Formula & Space group & Case & Functional & Remark & Result \\
\hline
surface reaction Ru(CH2CHCHCH2)* + O* ⟶ Ru(CH2CHCCH2)* + OH* on the Ru(10-15) slab & - & - & non-spin-polarized r2SCAN+rVV10//rev-vdW-DF2 & the same calculation in rev-vdW-DF2 missed its lab check; these minima needn't be the lowest & forward reaction barrier relative to the local minimum directly before the TS 1.197 eV; E_TS − E(local minimum just after the TS) 0.758 eV \\
wurtzite AlN with B on 16.7% of the cation sites and Y on 16.7% of the cation sites & - & stress-free, one quasi-random Al32B8Y8N48 cell & LDA & not checked against measurements & unit-cell parameter a 3.195 Å; cell parameter c 4.827 Å \\
amorphous indium gallium zinc oxide with an atomic ratio of In:Ga:Zn = 1:4:1 & - & O atom (neighbours Ga at 1.84 Å (which has 5 O), Zn at 1.99 Å (4 O), In at 2.20 Å (6 O), In at 2.52 Å (6 O); 3.57 Å from the defect) at interstitial H (charge -1; as H on metal; nearest metals Ga at 1.6 Å, Ga at 2.2 Å, Ga at 3.2 Å, Ga at 3.3 Å and In at 3.4 Å) & r2SCAN ΔSCF & not checked against measurements; a learned potential made the glass; usually not the lowest form at this charge; includes a lasting rearrangement of the glass; without the cell's charged background, about 0.2 eV higher per unit of positive charge & O 1s core-level binding energy shift relative to the O average in the defect-free film -0.51 eV \\
amorphous indium gallium zinc oxide with an atomic ratio of In:Ga:Zn = 1:3:6 & - & O atom (neighbours Ga at 1.87 Å (which has 4 O), Ga at 1.91 Å (4 O), Ga at 1.91 Å (4 O)), undefected host, quenched structure no. 3, broadening width 1 eV, energies corrected to reproduce the experimental peak in ZnO & r2SCAN with half a core hole & such values missed their lab check; a learned potential made the glass & X-ray absorption onset E_onset at the O K edge (0.25 Mb criterion) 533.28 eV; O K-edge absorption centroid position in the 528–548 eV window 539.16 eV; 1st peak energy in O K-XANES (of 3 peaks) 535.6 eV; energy of the 2nd of 3 peaks in the O K-edge XANES 537.8 eV; O K-edge XAS peak energy E_peak (3rd of 3) 546.6 eV \\
gas-phase reaction e + Sc(NH2)2 → NH2⁺ + Sc(NH2) + 2e & - & - & CCSD(T)//ωB97X-D3(BJ) & not checked against measurements; spin-contaminated & thermodynamic threshold (T = 0 K) 14.97 eV \\
clean bixbyite Y2O3(111) & - & reaction Y* + 3 HCl(g) + CO(g) → Y vacancy holding 3 H + YCl3(CO)(g) at a top Y atom (originally bonded to 5 O), periodic surface cell, 1.94 nm² in area & RPBE//r2SCAN+rVV10 & not checked against measurements & ΔE_rxn per atom removed (overall reaction) -1.13 eV \\
180° DW on (31-40) in wurtzite-type BeO & - & IDB* inversion domain boundary, kinks every 3½ unit cells, wall step by motion of these kinks & r2SCAN+rVV10 & this method missed its lab check & expansion across the domain wall 2 pm \\
amorphous indium gallium zinc oxide with an atomic ratio of In:Ga:Zn = 1:1:4 & - & O atom (bonded to 4 Zn at 1.92 to 2.06 Å), pristine structure from quench run 4 & HSE06 on r2SCAN geometries & such values missed their lab check; a learned potential made the glass & C_Q (e²qQ/h) of ¹⁷O -2.22 MHz \\
gaseous HfCl(NMe2)3 & - & - & PBE0-D3(BJ) & - & d(Hf-Cl), centre to ligand 2.390 Å; d(Hf-N), centre to ligand 2.010 Å; partial charge on the central Hf from IAO population analysis 1.31 e; Bader partial charge on the Hf centre 2.42 e \\
amorphous Ga-Zn mixed oxide with a molar Ga-to-Zn ratio of 1:2 & - & O atom (bonded to 1 Ga and 2 Zn; 2.92 Å from the defect) at an O vacancy holding one H (charge -1; as H on metal; the missing O was bonded to 2 Ga and 1 Zn; nearest metals Ga at 1.6 Å, Ga at 1.7 Å, Zn at 2.1 Å, Zn at 2.6 Å and Zn at 3.5 Å) & r2SCAN & not checked against measurements; a learned potential made the glass; metals trap two of the electrons, and in HSE06 such forms are almost never as stable as charge +1; without the cell's charged background, about 0.2 eV higher per unit of positive charge; with the core hole its sign may differ & O 1s binding energy shift without final-state effects, relative to the O average in the defect-free film -0.33 eV; initial-state oxygen 1s core-electron binding energy minus that of the same atom without the defect -0.07 eV \\
clean m-HfO2(-111) & - & O atom (in C2H3O2; bonded to C, and to Hf of the surface; one of 2 alike) of reacted acetic acid (split into C2H3O2 (on Hf) and H (on O)), coverage 0.76 × 10¹⁴ cm⁻² & r2SCAN ΔSCF on r2SCAN+rVV10 geometries & its lab check passed, but had no case like this; other products may be lower & BE(O 1s) relative to E_vac of the surface prior to adsorption (single-line experimental calibration) 537.28 eV; ΔBE(O 1s) vs. the substrate peak 1.79 eV; initial-state O 1s chemical shift referenced to the substrate signal 0.66 eV; final-state (screening) contribution to the O 1s binding energy shift from the substrate line 1.13 eV \\
reaction Ta((CH3)3CN)N* → TaN* + (CH3)3CN* on N-terminated ε-TaN(10-11) & - & - & RPBE//rev-vdW-DF2 & this method puts whole depositions too far uphill & ΔE_r (each adsorbed species calculated separately) -0.03 eV \\
reactant complex for HfI4 + Si(OCH3)(OSiH3)3 → Hf(OSi(OSiH3)3)I3 + CH3I in the gas phase & - & singlet; second reactant: a molecular model of a methoxy group; surface modeled: silica & PBE0-D3(BJ)//ωB97X-D3(BJ) & not checked against measurements & enthalpy at 298 K with respect to the infinitely separated reactants -91.4 kJ mol⁻¹ \\
surface reaction CH2CCH* + O* ⟶ CHCCH* + OH* on the W(110) slab & - & - & optB88-vdW//rev-vdW-DF2 & the same calculation in rev-vdW-DF2 missed its lab check & E_a relative to separately adsorbed reactants 1.83 eV \\
amorphous Ta2O5 with 4.7 OH per nm² & - & tricarbonyl(trimethylenemethane)ruthenium adsorbed on a full inhibitor layer of butanethiol (bound by BuSH + OH* → C4H9S* + H2O; 3.1 per nm²), less one molecule per cell,, 1.27 nm² cell, gas at 10 Pa & transition-state theory on HSE06-D3(BJ)//r2SCAN+rVV10 & not checked against measurements; one patch of a glass that a learned potential made; the slab has a lower form; with estimated vibrations & log10 of the fractional coverage of physisorbed or chemisorbed intact molecules in equilibrium with the gas at 250 °C, not counting reactions -3.9 \\
amorphous-phase InGaZnO4 & - & O atom (bonded to 1 In, 1 Ga and 2 Zn; 2.79 Å from the defect) at an O vacancy holding one H (charge +1; as H on metal; the missing O was bonded to 1 In and 2 Ga; nearest metals Ga at 1.9 Å, Ga at 2.1 Å, In at 2.3 Å, Zn at 2.8 Å and Zn at 3.1 Å) & LAK on r2SCAN geometries & such values missed their lab check; a learned potential made the glass; includes a lasting rearrangement of the glass & C_Q (e²qQ/h) of ¹⁷O -2.02 MHz \\
the reaction CH3NH2* → CH2NH2* + H* on Sc/Si-terminated ScSi(010) (axes c < a < b) & - & - & harmonic transition-state theory on rev-vdW-DF2 & this method missed its lab check on barriers & log10 of the reverse rate coefficient in s⁻¹ per surface site at 300 °C, for unit coverages of the reacting species 3.1; log10 of the fraction of gas-phase collisions with the surface that lead to reaction at 300 °C -3.2 \\
reaction of SiH2Cl2 with CH3OH to form SiHCl2OCH3 and H2 in the gas phase & - & - & r2SCAN-D4//ωB97X-D3(BJ) & the same calculation in ωB97M-V missed its lab check on activation energies & ΔH‡(298 K) relative to separated reactants on the singlet surface 94.3 kJ mol⁻¹ \\
amorphous WO3 surface bearing 4.1 OH groups per square nanometer, a model of the native oxide on W metal & - & Hf(NO3)4 adsorbed, 1.46 nm² of surface per supercell & optB88-vdW//r2SCAN+rVV10 & not checked against measurements; one patch of a glass that a learned potential made & molecular adsorption energy (negative if bound) -1.53 eV \\
gas-phase electron-impact dissociative ionization HfI + e⁻ → I⁺ + Hf + 2e⁻ & - & - & PBE0-D3(BJ)//ωB97X-D3(BJ) & not checked against measurements; includes a large, rough spin-orbit shift; an atom's spin-orbit lowering may be too small & thermodynamic threshold (T = 0 K) 13.82 eV \\
substrate-free Hf0.5Zr0.5O2 film 8 cation layers thick, cut parallel to the (110) plane of the monoclinic P21/c crystal & - & layered Hf/Zr ordering, 5 adsorbed H2O per face, 38 Å² surface cell & r2SCAN+rVV10 & not checked against measurements; some molecules are loosely bound and turn easily; sensitive to the arrangement of H & layer-averaged bond length for cation layer 1 (layer 1 at the face with the higher vacuum level) 2.127 Å; layer-averaged bond length for cation layer 2 (layer 1 at the face with the higher vacuum level) 2.131 Å; layer-averaged bond length for cation layer 3 (layer 1 at the face with the higher vacuum level) 2.135 Å; layer-averaged bond length for cation layer 4 (layer 1 at the face with the higher vacuum level) 2.135 Å; layer-averaged bond length for cation layer 5 (layer 1 at the face with the higher vacuum level) 2.136 Å; layer-averaged bond length for cation layer 6 (layer 1 at the face with the higher vacuum level) 2.135 Å \\
the Σ85 (760)[001] symmetric tilt grain boundary in fcc Al & - & - & r2SCAN & not checked against measurements; may depend on the cell's size & W_sep 1.92 J/m2 \\
monoclinic zirconia & - & substitutional germanium on the zirconium site (Ge_Zr), charge +1, spin 1/2, about C1 symmetry, nucleus: Ge with 6 O at 1.85 to 2.18 Å, part of the defect, 2.88 Å from the atom with the most spin & HSE06 & the isotropic part lacks core polarization & principal HFCC A(⁷³Ge), smallest in magnitude -0.28 MHz; principal HFCC A(⁷³Ge), intermediate in magnitude -0.41 MHz; germanium-73 hyperfine interaction along the principal axis of strongest coupling -0.62 MHz \\
deposition of Mo(s) from MoCl5(g) and 5/6 (CH3)2NNH2(g), releasing 5/3 HCN(g) and 5 HCl(g) & - & - & CCSD(T) with measured sublimation enthalpies & - & reaction enthalpy at 298 K 0.55 eV \\
adsorbate-free rutile SnO2(110) & - & etch step CHF3(g) → CF2 (near the surface, with no covalent bond to it) + F (on 1 Sn) + H (on 1 O) (CHF3 breaking its C-F bond), simulation box with 1.29 nm² in-plane area & rev-vdW-DF2//r2SCAN+rVV10 & not checked against measurements; sensitive to the slab's thickness & adsorption energy E_ads before reaction (negative = exothermic) -0.56 eV \\
clean (110)-oriented RuAl surface & - & surface Al atom (bonded to 6 Ru and 3 Al, and to Cl of the adsorbate; level with the adsorbate-free surface's top heavy atom; one of 2 alike) beside reacted GeCl4 (split into ClGe (on Ru) and 3 × Cl (on Al and Ru)), coverage 1.00 × 10¹⁴ cm⁻² & PBEsol ΔSCF on r2SCAN+rVV10 geometries & its lab check passed, but had no case like this; its calibration, in a metal, may not carry over; other products may be lower & Al 2p3/2 core-level binding energy relative to E_F (calibrated against one experimental peak) 72.36 eV \\
gas-phase oxidative addition MoCp(CO)(NO) + CH3OH → MoH(CH3O)Cp(CO)(NO) & - & - & transition-state theory with Eckart tunneling on r2SCAN-D4//ωB97X-D3(BJ) (ωB97X-V for some structures) & the same calculation in ωB97M-V missed its lab check on rates; may be far slower at low pressure & log₁₀[k_∞(100 °C)/(cm³ molec⁻¹ s⁻¹)] -10.7; log₁₀[k_∞(200 °C)/(cm³ molec⁻¹ s⁻¹)] -11.5; log₁₀[k_∞(300 °C)/(cm³ molec⁻¹ s⁻¹)] -12.1; log₁₀[k_∞(400 °C)/(cm³ molec⁻¹ s⁻¹)] -12.4 \\
vanadium trialuminide & I4/mmm, tetragonal & (103) slab, outer planes as cut: Al/Al/Al/V at depths of 0.0/0.6/1.1/1.7 Å, axes: 3.8 × 3.8 × 8.3 Å & rev-vdW-DF2 & not checked against measurements & γ_surf (at mid-range chemical potentials) 1.74 J/m2; γ_surf (Al-poor limit) 1.90 J/m2; γ_surf (Al-rich limit) 1.58 J/m2 \\
single Mo_Si defect 6.1 Å beneath the Si-terminated CoSi2(111) surface & - & - & rev-vdW-DF2 & - & height h of Mo above the top atoms of the bare surface -6.06 Å; off-site relaxation distance of molybdenum 0.03 Å; nearest-neighbor Mo–Co distance 2.32 Å; nearest-neighbor Mo–Si distance 2.69 Å; atoms-in-molecules (AIM) charge of molybdenum 0.67 e; maximum relaxation distance of any host atom 0.12 Å \\
amorphous In-Zn mixed oxide with a molar In-to-Zn ratio of 1:2 & - & Zn atom (bonded to 3 O; 2.83 Å from the defect) at interstitial H (charge -1; as H on metal; nearest metals Zn at 1.6 Å, In at 1.9 Å, Zn at 2.7 Å, Zn at 2.8 Å and Zn at 2.8 Å) & HSE06 on r2SCAN geometries & such values missed their lab check; a learned potential made the glass; the structure isn't a minimum in HSE06; usually not the lowest form at this charge & nuclear quadrupole coupling constant C_Q of ⁶⁷Zn 47.7 MHz \\
Au(111)–Rh(111) junction of two fcc metals & - & written bottom/top, 13:16 surface unit cells matched, mismatch strain up to 1.1%, each crystal twisted by 14° from the previous one (close-packed rows) & PBEsol + Landauer transport & the same calculation in r2SCAN missed its lab check; an idealized interface & resistance–area product (RA) 0.524 fΩ m²; average reflection probability R for electrons incident from the lower Au side 12.1 %; average probability that an electron coming from the upper Rh is reflected 66.3 %; G/A (Landauer) 0.7489 ×10¹⁵ S/m² \\
isolated neutral Sr–Ag atom pair & - & spin treatment: unrestricted, state: lowest found & scalar-relativistic Hartree-Fock & unlike r2SCAN's & number of spin-up minus spin-down electrons with the atoms 0.45 Å apart 5 \\